Sc7InN8 in P2/m by HSE06 -> calculated Eg 1.43 eV
zincblende AlP by B3LYP -> calculated Eg 3.01 eV [measured: band gap 2.45 eV (300 K, indirect)]
Sn2CSi5 in Cmm2, #35, -2.25% axial strain along [010] at fixed cross-section by revPBE+D3(BJ) -> calculated Eg 0.00 eV
TiHfCuSb3 in Pmm2, #25 by LDA -> calculated Eg 0.00 eV
hexagonal Na2CO3 by PBE+D3(BJ) -> calculated Eg 3.44 eV
cotunnite-type PbF2 by PBE -> calculated Eg 4.27 eV [measured: PbF2 (phase not stated): band gap 5.8 eV (300 K)]
SrBi2Se4, sheet by HSE06+D3(BJ) -> calculated Eg 1.84 eV
Cd2MgSeTe2 in Cm, #8, uniaxial [010] strain of +1.5% by PBE -> calculated Eg 0.85 eV
Ag3LiPd2H4 in Amm2, #38 by r2SCAN -> calculated Eg 0.00 eV
CoNi3Si4 in Pm, at 8 GPa by r2SCAN -> calculated Eg 0.00 eV
SnZnPAs in I212121, #24, biaxial ε∥ = -1%, (001) plane by PBE -> calculated Eg 0.17 eV
RuRh3 in P63/mmc by r2SCAN -> calculated Eg 0.00 eV